In₄P₃Bi (Amm2, No. 38); SOGGA; wavenumber of the lowest-lying optical phonon at the Brillouin zone centre (negative if imaginary): 13.60 cm^-1
Bi₂GeS (I4̄2d, No. 122); PET-MAD-S 1.6 (machine-learned potential); wavenumber of the lowest-lying optical phonon at the Brillouin zone centre (negative if imaginary): -81.60 cm^-1
strontium platinum hydride (Sr₂PtH₄) (I4/mmm, No. 139), under biaxial strain of -1% in the (001) plane; vdW-DF3-opt1; wavenumber of the lowest-lying optical phonon at the Brillouin zone centre (negative if imaginary): 90.10 cm^-1
indium scandium aluminum nitride (InScAl₃N₅) (R3m, No. 160), uniaxial [0001] strain of +2.4%, laterally clamped; PBEsol; wavenumber of the lowest-lying optical phonon at the Brillouin zone centre (negative if imaginary): 71.40 cm^-1; average electronic part of the relative permittivity: 5.887; long-wavelength index of refraction (isotropic average): 2.426
HRhS₂ (Pmn2₁, No. 31); HSE06+D3(BJ); wavenumber of the lowest-lying optical phonon at the Brillouin zone centre (negative if imaginary): 105.7 cm^-1
scandium hafnium indium carbide (Sc₂HfInC) (P4/mmm, No. 123); MACE-MPA-0 (machine-learned potential); wavenumber of the lowest-lying optical phonon at the Brillouin zone centre (negative if imaginary): 88.18 cm^-1
KIF₂ (P6₃/mmc, No. 194), under biaxial strain of -1.5% in the (101̄0) plane; PET-MAD-S 1.6 (machine-learned potential); wavenumber of the lowest-lying optical phonon at the Brillouin zone centre (negative if imaginary): -38.82 cm^-1
PtNiGeSi (Pmm2, No. 25); HSE06; wavenumber of the lowest-lying optical phonon at the Brillouin zone centre (negative if imaginary): 122.8 cm^-1